Calculated properties

| Formula | Case | Method | Remark | Unrelaxed binding energy of Cl (cost of removal as a neutral atom, all atoms fixed) [eV] |
|---|---|---|---|---|
| amorphous HfO2 with 6.7 OH per nm², then modified (added HCl: 0.8 per nm²) | recoil ejection of Cl from the surface, kick along the outward normal to the Cl atom, which has 1 Cl-Hf bond to the surface and lies 1.27 Å below the highest atom, 1.19 nm² cell at 0 K | r²SCAN+rVV10 on r²SCAN geometries | not checked against measurements; a learned potential made the glass | 5.85 |